Simulation summary

## Hf-Au compound Hf$_2$Au [I4/mmm], +1.5% biaxial strain in the (001) plane
WC results
density of states within about 0.2 eV of the Fermi level: 0.399 states/eV per atom
mean Fermi velocity: 4.460 10⁵ m/s
energy relative to the unstrained cell: 4.276 meV/atom
mean in-plane stress, positive in tension: 2.185 GPa

## ZrPb$_3$C$_4$ (zirconium lead carbide) [Pm], at 3 GPa
rev-vdW-DF2 results
density of states within about 0.2 eV of the Fermi level: 0.264 states/eV per atom

## TaMo$_3$Te$_8$ (tantalum molybdenum telluride), atomically thin sheet
DFT-r2SCAN results
density of states within about 0.2 eV of the Fermi level: 0.466 states/eV per atom

## ScTa [P-3m1], on the lattice of TiTa
DFT-PBE results
density of states within about 0.2 eV of the Fermi level: 1.082 states/eV per atom
mean Fermi velocity: 2.481 10⁵ m/s

## ReWS$_3$Te [P3m1]
DFT-r2SCAN results
density of states within about 0.2 eV of the Fermi level: 0.291 states/eV per atom
spin polarisation near the Fermi level: 49.79 %
largest spin moment on one atom: 0.594 μB

## Ca2FeCoO6 [Fm-3m]
DFT (LDA) results
density of states within about 0.2 eV of the Fermi level: 0.378 states/eV per atom
spin polarisation near the Fermi level: -57.21 %
largest spin moment on one atom: 2.517 μB

## Ni-Cu compound NiCu$_3$ [R$\bar{3}$m], +2% biaxial strain in the (0001) plane
DFT-PBEsol results
density of states within about 0.2 eV of the Fermi level: 0.526 states/eV per atom
mean Fermi velocity: 5.349 10⁵ m/s
energy relative to the unstrained cell: 8.662 meV/atom
mean in-plane stress, positive in tension: 6.198 GPa

## Pd2Ga [P-62m], on the lattice of Ag2Ga
rev-vdW-DF2 results
density of states within about 0.2 eV of the Fermi level: 0.477 states/eV per atom